DFT results

Crystal & Case & Method & Remark & Mean harmonic wavenumber weighted by IR intensity [1/cm] \\
\hline
(101) surface of α-cristobalite SiO$_2$ with 4.9 Q³ silanols/nm² & band of the rock of CH3 bonded to Si (mixed with the antisymmetric Si-C stretch of CH3 bonded to Si; the 2nd highest in wavenumber of 3 such; 2 modes per cell) at the reacting site before the step O-SiMe3* + Sn(NMe2)4 → O-Sn(NMe2)3* + SiMe3(NMe2) (earlier: SiMe3(NMe2) binds at O-H and loses NMe2 as HNMe2), cell area 1.6 nm² & PBEsol & such values missed their lab check in r2SCAN+rVV10 & 740 \\